At the EAM (force field) level, ZrTi (C2/m, no. 12) shows a mixing energy relative to Zr and Ti in the P63/mmc structure of -100.8 meV per atom.

According to WC, ZrTi3 (Imm2, no. 44) (remark: doubtful: it includes the strain energy of another functional's geometry) has a mixing energy relative to Zr and Ti in the P63/mmc structure of 52.87 meV per atom.